Calculated properties

At the vdW-DF3-opt1 level, Nb<sub>3</sub>TiP<sub>4</sub> (space group No. 25) shows an E<sub>f</sub> of -0.86 eV per atom.

According to HSE06, ZnHgSe<sub>2</sub> (space group No. 115) (Pm order with 67% unlike pairs) has a theoretical VBM–CBM gap of 0.90 eV.

At the PET-OMat-S (machine-learned potential) level, AlInPt<sub>6</sub> (space group No. 123) shows a volume per atom of 15.8 Å^3/atom.

At the MS2 level, HfCo<sub>2</sub>Ge<sub>2</sub> (space group No. 139) shows a density of states within about 0.2 eV of the Fermi energy of 0.443 states/eV per atom.

At the SevenNet-0 (machine-learned potential) level, La2AlGaO6 (space group R-3) shows a softest optical mode frequency at q = 0 (negative if unstable) of 32.18 cm⁻¹.

According to PET-MAD-S 1.6 (machine-learned potential), Ga<sub>2</sub>TeSe<sub>4</sub> (space group No. 87) (+1% uniaxial strain along [001]) has an E<sub>strain</sub> of 0.613 meV/atom and an axial stress under uniaxial loading (tensile positive) of 0.726 GPa.

According to rev-vdW-DF2, ZrSeTe (space group No. 156) (+1.2% biaxial strain in the (0001) plane) has a volume per atom of 28.0 Å^3/atom.

At the HSE03 level, YTiVIr2 (space group I-4m2) shows a density of states within about 0.2 eV of the Fermi energy of 0.549 states/eV per atom.

At the GGA-PBEsol level, β-Bi<sub>2</sub>O<sub>3</sub> (+1% uniaxial strain along [110], other dimensions held) shows an E<sub>strain</sub> of 0.125 meV/atom and an axial stress under uniaxial loading (tensile positive) of 0.586 GPa.

According to PET-OMat-S (machine-learned potential), InNi<sub>4</sub>La (space group No. 65) has a Hill-averaged shear modulus G<sub>H</sub> of 50.04 GPa, an E<sub>Hill</sub> of 131.4 GPa, a ν<sub>H</sub> of 0.313, an aggregate compressional wave velocity V<sub>P</sub> of 4.678 km s⁻¹, a shear sound speed (polycrystalline) of 2.441 km s⁻¹ and a θ<sub>D</sub> from elastic constants of 322.0 K.

According to HSE06+BSE, alpha-quartz GeO<sub>2</sub> (+1.5% uniaxial strain along [1-100]) has a binding energy of the lowest Q = 0 exciton of 0.768 eV and a n<sub>BSE</sub>(589 nm) of 1.770. In the lab, unstrained GeO2 (hexagonal, P3121) shows a refractive index of 1.71.

At the PBEsol+U+SOC level, MnInOSe (space group No. 129) shows a density of states within about 0.2 eV of the Fermi energy of 0.588 states/eV per atom, a maximum local spin moment of 4.333 μB and a maximum magnitude of the site-projected orbital moment of 0.007 μB.